Relaxed structures from a DFT study of Mn at the coincidence interface of Cu(111) with Mo(110)

They can include metastable forms and reference structures, such as a clean host or a free molecule. Learned potentials proposed many of the starting structures, and made any amorphous part.

A periodic cell (Cu119MnMo64, net moment 3.8 μB), relaxed in r2SCAN with the first 36 atoms held:
184
Lattice="0 8.7579 0 -12.641 0 0 0 0.8356 21.565" pbc="T T T"
Mo -6.315 2.21 18.606
Mo -3.156 2.21 18.606
Mo -12.635 2.297 18.583
Mo -9.477 2.297 18.583
Mo -7.895 4.444 18.608
Mo -4.735 4.381 18.596
Mo -1.576 4.444 18.608
Mo -11.056 4.502 18.569
Mo -6.315 6.589 18.606
Mo -3.156 6.589 18.606
Mo -12.635 6.676 18.583
Mo -9.477 6.676 18.583
Mo -7.895 8.823 18.608
Mo -4.735 8.76 18.596
Mo -1.576 8.823 18.608
Mo -11.056 8.881 18.569
Cu -12.337 0.943 20.82
Cu -9.775 0.943 20.82
Cu -4.735 1.408 20.832
Cu -11.056 3.079 20.787
Cu -12.337 5.322 20.82
Cu -9.775 5.322 20.82
Cu -4.735 5.787 20.832
Cu -11.056 7.458 20.787
Cu -7.267 1.236 20.907
Cu -2.204 1.236 20.907
Cu -8.517 3.266 20.888
Cu -0.954 3.266 20.888
Cu -6.01 3.55 20.863
Cu -3.46 3.55 20.863
Cu -7.267 5.615 20.907
Cu -2.204 5.615 20.907
Cu -8.517 7.645 20.888
Cu -0.954 7.645 20.888
Cu -6.01 7.929 20.863
Cu -3.46 7.929 20.863
Cu -12.324 1.738 1.342
Cu -9.784 1.738 1.344
Cu -11.054 3.911 1.324
Cu -12.324 6.118 1.343
Cu -9.784 6.117 1.345
Cu -11.054 8.291 1.326
Cu -7.237 1.841 1.401
Cu -2.231 1.84 1.4
Cu -4.734 1.892 1.389
Cu -8.508 3.974 1.375
Cu -0.959 3.974 1.374
Cu -5.98 4.07 1.397
Cu -3.489 4.069 1.397
Cu -7.237 6.22 1.401
Cu -2.231 6.219 1.401
Cu -4.734 6.271 1.39
Cu -8.508 8.352 1.376
Cu -5.981 8.447 1.4
Cu -3.488 8.447 1.4
Cu -0.959 8.352 1.375
Cu -11.053 1.047 3.394
Cu -8.52 1.075 3.425
Cu -0.945 1.073 3.427
Cu -12.318 3.244 3.404
Cu -9.788 3.244 3.403
Cu -11.053 5.421 3.394
Cu -8.521 5.453 3.429
Cu -0.943 5.452 3.429
Cu -12.317 7.621 3.405
Cu -9.789 7.622 3.404
Cu -5.989 1.113 3.47
Cu -3.475 1.112 3.471
Cu -7.25 3.289 3.451
Cu -4.732 3.307 3.472
Cu -2.214 3.289 3.452
Cu -5.99 5.493 3.47
Cu -3.474 5.493 3.471
Cu -7.254 7.666 3.457
Cu -4.732 7.686 3.475
Cu -2.211 7.665 3.458
Cu -12.305 0.324 5.466
Cu -9.791 0.324 5.467
Cu -7.263 0.364 5.515
Cu -4.727 0.392 5.542
Cu -2.191 0.365 5.514
Cu -11.048 2.511 5.465
Cu -8.524 2.532 5.478
Cu -0.931 2.534 5.478
Cu -5.991 2.575 5.532
Cu -3.462 2.576 5.532
Cu -12.305 4.702 5.476
Cu -9.792 4.701 5.476
Cu -7.261 4.744 5.513
Cu -2.193 4.746 5.513
Cu -4.727 4.773 5.538
Cu -11.048 6.878 5.46
Cu -8.531 6.908 5.491
Cu -0.923 6.91 5.49
Cu -5.994 6.954 5.536
Cu -3.46 6.954 5.535
Cu -12.304 1.754 7.532
Cu -9.788 1.754 7.531
Cu -8.537 3.975 7.543
Cu -0.914 3.975 7.545
Cu -11.046 8.283 7.531
Cu -7.265 1.845 7.561
Cu -2.187 1.844 7.562
Cu -4.726 1.908 7.605
Cu -11.046 3.92 7.566
Cu -5.994 4.083 7.589
Cu -3.459 4.083 7.59
Cu -12.295 6.119 7.557
Cu -9.797 6.119 7.555
Cu -7.271 6.224 7.566
Cu -2.18 6.223 7.568
Cu -4.726 6.288 7.606
Cu -8.547 8.356 7.55
Cu -0.904 8.356 7.552
Cu -5.997 8.46 7.592
Cu -3.455 8.46 7.594
Cu -8.47 1.045 9.608
Cu -0.98 1.042 9.61
Cu -7.235 3.376 9.615
Cu -2.214 3.373 9.616
Cu -8.484 5.404 9.611
Cu -0.967 5.402 9.614
Cu -7.243 7.758 9.617
Cu -2.206 7.756 9.618
Mn -11.047 0.862 9.685
Cu -5.982 1.321 9.682
Cu -3.466 1.319 9.68
Cu -12.344 3.126 9.659
Cu -9.748 3.127 9.654
Cu -4.724 3.566 9.71
Cu -11.046 5.254 9.693
Cu -5.99 5.702 9.68
Cu -3.458 5.701 9.68
Cu -12.348 7.459 9.669
Cu -9.743 7.46 9.666
Cu -4.724 7.941 9.712
Mo -7.89 2.243 11.901
Mo -4.723 2.188 11.945
Mo -1.554 2.247 11.903
Mo -11.041 2.303 11.946
Mo -6.304 4.388 11.928
Mo -3.144 4.39 11.929
Mo -12.62 4.481 11.914
Mo -9.466 4.479 11.911
Mo -7.879 6.615 11.904
Mo -4.723 6.565 11.943
Mo -1.567 6.619 11.906
Mo -11.043 6.692 11.92
Mo -9.448 8.847 11.926
Mo -6.309 8.768 11.928
Mo -3.139 8.771 11.929
Mo 0.001 8.848 11.928
Mo -6.309 2.222 14.143
Mo -3.148 2.223 14.143
Mo -12.635 2.273 14.14
Mo -9.463 2.272 14.14
Mo -7.889 4.436 14.134
Mo -4.729 4.403 14.149
Mo -1.569 4.436 14.135
Mo -11.049 4.473 14.136
Mo -12.63 6.647 14.135
Mo -9.468 6.647 14.135
Mo -6.309 6.601 14.144
Mo -3.148 6.601 14.144
Mo -11.049 8.848 14.141
Mo -7.889 8.815 14.136
Mo -4.729 8.781 14.149
Mo -1.569 8.815 14.136
Mo -4.73 2.216 16.386
Mo -11.05 2.286 16.369
Mo -7.89 2.251 16.379
Mo -1.57 2.252 16.38
Mo -6.31 4.416 16.384
Mo -3.149 4.417 16.385
Mo -12.632 4.465 16.373
Mo -9.469 4.465 16.373
Mo -7.89 6.629 16.379
Mo -4.73 6.595 16.387
Mo -1.57 6.631 16.38
Mo -11.051 6.663 16.369
Mo -12.632 8.844 16.373
Mo -9.468 8.843 16.373
Mo -6.31 8.794 16.384
Mo -3.149 8.795 16.386

A periodic cell (Cu119MnMo64, net moment 3.7 μB), relaxed in r2SCAN with the first 36 atoms held:
184
Lattice="0 8.7579 0 -12.641 0 0 0 0.8356 21.565" pbc="T T T"
Mo -6.315 2.21 18.606
Mo -3.156 2.21 18.606
Mo -12.635 2.297 18.583
Mo -9.477 2.297 18.583
Mo -7.895 4.444 18.608
Mo -4.735 4.381 18.596
Mo -1.576 4.444 18.608
Mo -11.056 4.502 18.569
Mo -6.315 6.589 18.606
Mo -3.156 6.589 18.606
Mo -12.635 6.676 18.583
Mo -9.477 6.676 18.583
Mo -7.895 8.823 18.608
Mo -4.735 8.76 18.596
Mo -1.576 8.823 18.608
Mo -11.056 8.881 18.569
Cu -12.337 0.943 20.82
Cu -9.775 0.943 20.82
Cu -4.735 1.408 20.832
Cu -11.056 3.079 20.787
Cu -12.337 5.322 20.82
Cu -9.775 5.322 20.82
Cu -4.735 5.787 20.832
Cu -11.056 7.458 20.787
Cu -7.267 1.236 20.907
Cu -2.204 1.236 20.907
Cu -8.517 3.266 20.888
Cu -0.954 3.266 20.888
Cu -6.01 3.55 20.863
Cu -3.46 3.55 20.863
Cu -7.267 5.615 20.907
Cu -2.204 5.615 20.907
Cu -8.517 7.645 20.888
Cu -0.954 7.645 20.888
Cu -6.01 7.929 20.863
Cu -3.46 7.929 20.863
Cu -12.324 1.747 1.343
Cu -9.783 1.746 1.345
Cu -11.054 3.921 1.327
Cu -12.323 6.127 1.341
Cu -9.784 6.126 1.343
Cu -11.054 8.301 1.328
Cu -7.236 1.847 1.401
Cu -2.231 1.847 1.401
Cu -4.734 1.898 1.388
Cu -8.508 3.981 1.375
Cu -0.959 3.982 1.374
Cu -5.981 4.076 1.398
Cu -3.488 4.075 1.398
Cu -7.236 6.227 1.4
Cu -2.231 6.227 1.4
Cu -4.734 6.277 1.388
Cu -8.508 8.361 1.376
Cu -0.959 8.36 1.375
Cu -5.98 8.454 1.4
Cu -3.488 8.454 1.4
Cu -11.053 1.063 3.397
Cu -8.518 1.088 3.428
Cu -0.945 1.087 3.429
Cu -12.318 3.258 3.404
Cu -9.788 3.259 3.404
Cu -11.053 5.442 3.395
Cu -8.522 5.469 3.422
Cu -0.942 5.468 3.423
Cu -12.318 7.638 3.405
Cu -9.788 7.639 3.404
Cu -5.987 1.123 3.471
Cu -3.475 1.124 3.472
Cu -7.251 3.3 3.452
Cu -4.731 3.319 3.47
Cu -2.212 3.3 3.453
Cu -5.988 5.505 3.469
Cu -3.474 5.505 3.47
Cu -7.25 7.679 3.457
Cu -4.731 7.695 3.475
Cu -2.213 7.679 3.458
Cu -12.305 0.349 5.47
Cu -9.79 0.349 5.471
Cu -7.257 0.382 5.517
Cu -4.725 0.402 5.544
Cu -2.195 0.383 5.517
Cu -11.048 2.534 5.466
Cu -8.526 2.551 5.486
Cu -5.991 2.588 5.529
Cu -3.461 2.589 5.529
Cu -0.927 2.552 5.486
Cu -12.302 4.728 5.468
Cu -9.792 4.728 5.468
Cu -7.267 4.765 5.502
Cu -4.726 4.786 5.536
Cu -2.186 4.767 5.501
Cu -11.048 6.915 5.465
Cu -8.528 6.931 5.486
Cu -0.925 6.932 5.486
Cu -5.989 6.966 5.543
Cu -3.462 6.967 5.543
Cu -12.29 1.781 7.543
Cu -9.799 1.781 7.542
Cu -8.549 4.006 7.537
Cu -0.899 4.007 7.538
Cu -12.289 6.161 7.542
Cu -9.8 6.16 7.541
Cu -8.543 8.386 7.542
Cu -0.905 8.387 7.543
Cu -7.268 1.868 7.569
Cu -4.724 1.919 7.605
Cu -2.181 1.868 7.571
Cu -11.044 3.958 7.552
Cu -6.014 4.1 7.569
Cu -3.436 4.101 7.57
Cu -7.276 6.249 7.567
Cu -2.173 6.25 7.57
Cu -4.724 6.284 7.632
Cu -11.044 8.337 7.552
Cu -5.993 8.471 7.601
Cu -3.455 8.471 7.603
Cu -8.525 1.082 9.601
Cu -0.921 1.082 9.603
Cu -9.781 3.144 9.648
Cu -7.288 3.419 9.618
Cu -2.157 3.419 9.62
Cu -8.524 5.456 9.6
Cu -0.922 5.456 9.603
Cu -12.314 7.522 9.648
Cu -9.774 7.522 9.646
Cu -7.279 7.814 9.627
Cu -2.166 7.815 9.628
Cu -11.044 0.905 9.677
Cu -6.01 1.338 9.689
Cu -3.433 1.339 9.69
Cu -12.307 3.143 9.65
Mn -4.721 3.623 9.725
Cu -11.044 5.287 9.678
Cu -6.033 5.768 9.705
Cu -3.411 5.768 9.705
Cu -4.721 7.972 9.725
Mo -7.877 2.233 11.9
Mo -1.569 2.237 11.902
Mo -11.042 2.295 11.919
Mo -6.322 4.388 11.949
Mo -3.126 4.389 11.95
Mo -12.626 4.471 11.909
Mo -9.46 4.469 11.907
Mo -4.725 6.545 11.941
Mo -7.892 6.617 11.904
Mo -1.555 6.62 11.906
Mo -11.043 6.676 11.917
Mo -9.463 8.849 11.907
Mo -6.303 8.756 11.933
Mo -3.146 8.759 11.934
Mo -12.623 8.851 11.909
Mo -4.725 2.178 11.971
Mo -12.63 2.267 14.128
Mo -9.469 2.267 14.129
Mo -7.889 4.431 14.136
Mo -1.569 4.432 14.136
Mo -11.05 4.467 14.129
Mo -12.63 6.646 14.129
Mo -9.469 6.646 14.13
Mo -6.31 6.6 14.149
Mo -3.148 6.6 14.149
Mo -11.049 8.845 14.129
Mo -7.889 8.81 14.135
Mo -1.569 8.81 14.135
Mo -6.314 2.215 14.154
Mo -3.144 2.216 14.155
Mo -4.729 4.399 14.16
Mo -4.729 8.773 14.154
Mo -7.891 2.248 16.38
Mo -4.73 2.213 16.39
Mo -1.569 2.249 16.381
Mo -11.051 2.282 16.365
Mo -6.312 4.414 16.387
Mo -3.148 4.414 16.389
Mo -12.631 4.463 16.371
Mo -9.47 4.462 16.371
Mo -7.89 6.627 16.38
Mo -4.73 6.593 16.389
Mo -1.57 6.629 16.38
Mo -11.05 6.662 16.366
Mo -12.632 8.842 16.369
Mo -9.47 8.841 16.37
Mo -6.311 8.792 16.387
Mo -3.149 8.792 16.388

A periodic cell (Cu119MnMo64, net moment 3.8 μB), relaxed in r2SCAN with the first 36 atoms held:
184
Lattice="0 8.7579 0 -12.641 0 0 0 0.8356 21.565" pbc="T T T"
Mo -6.315 2.21 18.606
Mo -3.156 2.21 18.606
Mo -12.635 2.297 18.583
Mo -9.477 2.297 18.583
Mo -7.895 4.444 18.608
Mo -4.735 4.381 18.596
Mo -1.576 4.444 18.608
Mo -11.056 4.502 18.569
Mo -6.315 6.589 18.606
Mo -3.156 6.589 18.606
Mo -12.635 6.676 18.583
Mo -9.477 6.676 18.583
Mo -7.895 8.823 18.608
Mo -4.735 8.76 18.596
Mo -1.576 8.823 18.608
Mo -11.056 8.881 18.569
Cu -12.337 0.943 20.82
Cu -9.775 0.943 20.82
Cu -4.735 1.408 20.832
Cu -11.056 3.079 20.787
Cu -12.337 5.322 20.82
Cu -9.775 5.322 20.82
Cu -4.735 5.787 20.832
Cu -11.056 7.458 20.787
Cu -7.267 1.236 20.907
Cu -2.204 1.236 20.907
Cu -8.517 3.266 20.888
Cu -0.954 3.266 20.888
Cu -6.01 3.55 20.863
Cu -3.46 3.55 20.863
Cu -7.267 5.615 20.907
Cu -2.204 5.615 20.907
Cu -8.517 7.645 20.888
Cu -0.954 7.645 20.888
Cu -6.01 7.929 20.863
Cu -3.46 7.929 20.863
Cu -12.331 1.737 1.342
Cu -9.791 1.739 1.345
Cu -11.061 3.913 1.326
Cu -12.331 6.115 1.34
Cu -9.791 6.118 1.345
Cu -11.061 8.292 1.327
Cu -7.246 1.841 1.403
Cu -2.24 1.839 1.399
Cu -4.744 1.891 1.389
Cu -8.516 3.975 1.377
Cu -0.967 3.973 1.372
Cu -5.99 4.069 1.4
Cu -3.497 4.067 1.397
Cu -7.245 6.221 1.401
Cu -2.239 6.218 1.398
Cu -4.744 6.271 1.387
Cu -8.517 8.354 1.377
Cu -5.99 8.448 1.401
Cu -3.496 8.447 1.398
Cu -0.967 8.352 1.373
Cu -11.069 1.046 3.398
Cu -8.537 1.076 3.431
Cu -0.959 1.071 3.425
Cu -12.333 3.243 3.401
Cu -9.804 3.245 3.405
Cu -11.068 5.426 3.397
Cu -8.534 5.457 3.426
Cu -0.96 5.451 3.425
Cu -12.332 7.618 3.401
Cu -9.805 7.624 3.407
Cu -6.005 1.113 3.472
Cu -3.49 1.111 3.469
Cu -7.269 3.289 3.458
Cu -4.748 3.306 3.473
Cu -2.228 3.284 3.451
Cu -6.005 5.493 3.47
Cu -3.493 5.492 3.464
Cu -7.269 7.669 3.457
Cu -4.747 7.685 3.473
Cu -2.226 7.663 3.454
Cu -12.328 0.314 5.463
Cu -9.817 0.326 5.478
Cu -7.285 0.369 5.517
Cu -4.748 0.392 5.54
Cu -2.213 0.361 5.511
Cu -11.072 2.509 5.466
Cu -8.554 2.533 5.492
Cu -0.948 2.527 5.478
Cu -6.016 2.575 5.536
Cu -3.482 2.571 5.532
Cu -12.327 4.703 5.468
Cu -9.81 4.708 5.466
Cu -7.283 4.748 5.515
Cu -2.22 4.742 5.498
Cu -4.751 4.771 5.537
Cu -11.072 6.888 5.474
Cu -8.551 6.914 5.489
Cu -0.948 6.903 5.486
Cu -6.015 6.956 5.533
Cu -3.483 6.951 5.531
Cu -12.328 1.725 7.529
Cu -11.069 3.93 7.543
Cu -8.567 3.986 7.543
Cu -0.949 3.974 7.528
Cu -9.824 6.134 7.544
Cu -0.941 8.337 7.547
Cu -8.571 8.366 7.547
Cu -9.836 1.754 7.554
Cu -2.204 1.834 7.566
Cu -7.301 1.853 7.569
Cu -4.756 1.907 7.605
Cu -6.026 4.086 7.593
Cu -3.492 4.075 7.583
Cu -12.324 6.119 7.558
Cu -7.296 6.235 7.566
Cu -2.212 6.207 7.561
Cu -4.757 6.287 7.603
Cu -11.077 8.299 7.566
Cu -6.025 8.466 7.594
Cu -3.485 8.454 7.588
Cu -1.015 0.978 9.62
Cu -8.533 1.062 9.605
Cu -9.77 3.129 9.647
Cu -7.278 3.406 9.629
Cu -2.27 3.36 9.609
Cu -8.525 5.44 9.601
Cu -0.995 5.401 9.62
Cu -9.782 7.502 9.65
Cu -2.257 7.71 9.61
Cu -7.283 7.787 9.627
Cu -11.067 0.853 9.698
Cu -6.03 1.336 9.689
Cu -3.499 1.301 9.666
Mn -12.362 3.078 9.678
Cu -4.77 3.56 9.711
Cu -11.058 5.281 9.677
Cu -6.029 5.719 9.687
Cu -3.503 5.672 9.666
Cu -12.368 7.474 9.671
Cu -4.761 7.941 9.71
Mo -7.873 2.231 11.909
Mo -4.707 2.185 11.941
Mo -1.552 2.25 11.914
Mo -11.002 2.293 11.945
Mo -6.294 4.387 11.933
Mo -3.128 4.398 11.924
Mo -12.611 4.481 11.943
Mo -9.46 4.468 11.9
Mo -7.872 6.608 11.907
Mo -4.712 6.564 11.943
Mo -1.547 6.638 11.908
Mo -11.031 6.683 11.92
Mo -9.442 8.839 11.908
Mo -6.29 8.763 11.932
Mo -3.131 8.776 11.921
Mo -12.604 8.871 11.912
Mo -6.301 2.22 14.144
Mo -3.139 2.226 14.143
Mo -12.624 2.271 14.142
Mo -9.459 2.267 14.133
Mo -7.88 4.432 14.135
Mo -4.72 4.402 14.147
Mo -1.565 4.442 14.143
Mo -11.036 4.471 14.142
Mo -9.459 6.645 14.13
Mo -6.301 6.6 14.145
Mo -3.139 6.605 14.142
Mo -12.622 6.655 14.135
Mo -11.04 8.844 14.136
Mo -7.879 8.81 14.137
Mo -4.719 8.781 14.148
Mo -1.559 8.817 14.136
Mo -7.883 2.249 16.381
Mo -4.724 2.216 16.385
Mo -11.045 2.284 16.369
Mo -1.566 2.252 16.382
Mo -6.306 4.415 16.384
Mo -3.144 4.418 16.385
Mo -12.628 4.467 16.373
Mo -9.464 4.463 16.372
Mo -7.885 6.628 16.38
Mo -4.725 6.595 16.385
Mo -1.565 6.633 16.382
Mo -11.046 6.664 16.368
Mo -12.627 8.844 16.372
Mo -9.463 8.841 16.371
Mo -6.305 8.793 16.385
Mo -3.144 8.796 16.385

A periodic cell (Cu119MnMo64, net moment 3.7 μB), relaxed in r2SCAN with the first 36 atoms held:
184
Lattice="0 8.7579 0 -12.641 0 0 0 0.8356 21.565" pbc="T T T"
Mo -6.315 2.21 18.606
Mo -3.156 2.21 18.606
Mo -12.635 2.297 18.583
Mo -9.477 2.297 18.583
Mo -7.895 4.444 18.608
Mo -4.735 4.381 18.596
Mo -1.576 4.444 18.608
Mo -11.056 4.502 18.569
Mo -6.315 6.589 18.606
Mo -3.156 6.589 18.606
Mo -12.635 6.676 18.583
Mo -9.477 6.676 18.583
Mo -7.895 8.823 18.608
Mo -4.735 8.76 18.596
Mo -1.576 8.823 18.608
Mo -11.056 8.881 18.569
Cu -12.337 0.943 20.82
Cu -9.775 0.943 20.82
Cu -4.735 1.408 20.832
Cu -11.056 3.079 20.787
Cu -12.337 5.322 20.82
Cu -9.775 5.322 20.82
Cu -4.735 5.787 20.832
Cu -11.056 7.458 20.787
Cu -7.267 1.236 20.907
Cu -2.204 1.236 20.907
Cu -8.517 3.266 20.888
Cu -0.954 3.266 20.888
Cu -6.01 3.55 20.863
Cu -3.46 3.55 20.863
Cu -7.267 5.615 20.907
Cu -2.204 5.615 20.907
Cu -8.517 7.645 20.888
Cu -0.954 7.645 20.888
Cu -6.01 7.929 20.863
Cu -3.46 7.929 20.863
Cu -12.315 1.746 1.342
Cu -9.775 1.746 1.344
Cu -11.044 3.922 1.325
Cu -12.315 6.126 1.343
Cu -9.774 6.125 1.345
Cu -11.045 8.3 1.327
Cu -7.227 1.848 1.398
Cu -2.221 1.848 1.401
Cu -4.725 1.899 1.388
Cu -8.5 3.982 1.374
Cu -0.95 3.982 1.375
Cu -5.971 4.075 1.398
Cu -3.478 4.075 1.4
Cu -7.227 6.226 1.399
Cu -2.222 6.226 1.402
Cu -4.724 6.277 1.389
Cu -8.499 8.36 1.375
Cu -0.95 8.36 1.376
Cu -5.97 8.454 1.398
Cu -3.478 8.453 1.4
Cu -11.035 1.061 3.397
Cu -8.501 1.088 3.426
Cu -0.926 1.087 3.427
Cu -12.297 3.259 3.4
Cu -9.77 3.26 3.402
Cu -7.236 3.302 3.448
Cu -11.035 5.441 3.396
Cu -8.501 5.468 3.427
Cu -0.927 5.466 3.431
Cu -12.3 7.636 3.405
Cu -9.77 7.638 3.404
Cu -5.97 1.124 3.466
Cu -3.457 1.125 3.469
Cu -4.714 3.319 3.473
Cu -2.193 3.301 3.456
Cu -5.969 5.503 3.471
Cu -3.457 5.502 3.473
Cu -7.232 7.678 3.454
Cu -4.713 7.695 3.474
Cu -2.195 7.678 3.458
Cu -12.278 0.347 5.47
Cu -9.763 0.347 5.472
Cu -7.233 0.38 5.512
Cu -4.7 0.405 5.535
Cu -2.167 0.385 5.51
Cu -11.018 2.534 5.464
Cu -8.504 2.55 5.483
Cu -5.974 2.591 5.522
Cu -3.434 2.592 5.531
Cu -0.893 2.556 5.476
Cu -12.276 4.728 5.467
Cu -9.762 4.728 5.47
Cu -7.234 4.759 5.512
Cu -2.169 4.762 5.521
Cu -11.019 6.913 5.466
Cu -8.5 6.929 5.486
Cu -0.901 6.931 5.489
Cu -5.963 6.966 5.539
Cu -3.435 6.965 5.536
Cu -4.698 4.783 5.55
Cu -12.247 1.784 7.533
Cu -9.761 1.775 7.548
Cu -11.003 3.958 7.55
Cu -8.508 3.998 7.543
Cu -0.864 4.017 7.54
Cu -12.251 6.166 7.537
Cu -9.759 6.154 7.547
Cu -8.506 8.376 7.543
Cu -0.875 8.391 7.547
Cu -7.246 1.86 7.559
Cu -4.71 1.925 7.581
Cu -2.129 1.878 7.551
Cu -5.966 4.094 7.595
Cu -3.419 4.086 7.619
Cu -7.238 6.238 7.565
Cu -2.147 6.249 7.574
Cu -4.689 6.294 7.616
Cu -11.005 8.335 7.552
Cu -5.96 8.474 7.596
Cu -3.42 8.477 7.592
Cu -8.474 1.046 9.613
Cu -0.858 1.101 9.598
Cu -12.259 3.162 9.631
Cu -7.223 3.388 9.616
Cu -2.098 3.48 9.644
Cu -8.469 5.424 9.612
Cu -0.867 5.505 9.598
Cu -12.263 7.548 9.636
Cu -7.224 7.768 9.616
Cu -2.135 7.815 9.637
Cu -10.99 0.907 9.678
Cu -5.982 1.335 9.671
Mn -3.406 1.398 9.71
Cu -9.724 3.126 9.658
Cu -4.701 3.618 9.735
Cu -10.998 5.287 9.674
Cu -5.973 5.718 9.681
Cu -3.396 5.747 9.701
Cu -9.725 7.502 9.657
Cu -4.695 7.942 9.713
Mo -7.9 2.247 11.907
Mo -1.574 2.228 11.92
Mo -11.062 2.296 11.915
Mo -6.33 4.398 11.928
Mo -3.165 4.367 11.93
Mo -12.635 4.462 11.901
Mo -9.479 4.475 11.911
Mo -7.899 6.627 11.906
Mo -4.738 6.555 11.947
Mo -1.577 6.6 11.911
Mo -11.057 6.674 11.916
Mo -12.639 8.84 11.905
Mo -6.307 8.77 11.917
Mo -9.474 8.85 11.912
Mo -4.77 2.188 11.971
Mo -3.154 8.759 11.96
Mo -6.321 2.223 14.146
Mo -9.479 2.269 14.131
Mo 0 2.263 14.129
Mo -7.9 4.437 14.137
Mo -1.579 4.429 14.137
Mo -11.06 4.466 14.128
Mo -9.478 6.647 14.131
Mo -6.32 6.602 14.143
Mo -3.158 6.591 14.149
Mo 0.001 6.64 14.128
Mo -11.059 8.845 14.127
Mo -7.899 8.815 14.135
Mo -1.574 8.804 14.144
Mo -3.155 2.217 14.157
Mo -4.739 4.403 14.155
Mo -4.743 8.775 14.16
Mo -4.737 2.215 16.39
Mo -1.575 2.248 16.382
Mo -11.057 2.283 16.365
Mo -7.897 2.25 16.381
Mo -6.317 4.415 16.385
Mo -3.154 4.414 16.388
Mo -12.638 4.462 16.369
Mo -9.476 4.463 16.371
Mo -7.896 6.63 16.38
Mo -4.736 6.592 16.389
Mo -1.575 6.626 16.382
Mo -11.056 6.661 16.364
Mo -12.637 8.839 16.37
Mo -9.475 8.841 16.37
Mo -6.317 8.794 16.385
Mo -3.154 8.791 16.389
